{"compound": "β-Si3N4(10-10) with 4.5 NH2 and 4.5 NH per nm²", "system": "etch step (*N)2Si(OH)2 + H2O(g) → (*N)Si(OH)3 + *NH (H2O breaking the Si-N back bond; once the site has reacted with 1 H2O), 1.32 nm² cell", "method": "r2SCAN+rVV10", "remark": "charges from the smooth valence density", "total Bader charge of the atoms that came from the gas (at the transition state) [e]": -0.20, "total Bader charge of the atoms that came from the gas (with the products adsorbed) [e]": -0.37}
{"compound": "single-layer MoS2 with 1 of every 16 top-layer S atoms removed", "system": "etch step ClF3(g) → ClF2 (near the surface, with no covalent bond to it) + F (on 3 Mo), where the ClF2 is held as an anion (ClF3 breaking its Cl-F bond), periodic slab with a lateral area of 1.40 nm²", "method": "r2SCAN+rVV10", "remark": "charges from the smooth valence density", "total Bader charge of the atoms that came from the gas (with the products adsorbed) [e]": -1.51}
{"compound": "(10-10) face of GaN with no preadsorbed species", "system": "etch step PF3(g) → F (on 1 Ga) + PF2 (on 1 Ga and 1 N), with the surface's Ga-N formed, and Ga-N parted (PF3 breaking its P-F bond), periodic slab with a lateral area of 0.99 nm²", "method": "r2SCAN+rVV10", "remark": "charges from the smooth valence density", "total Bader charge of the atoms that came from the gas (with the products adsorbed) [e]": 0.16}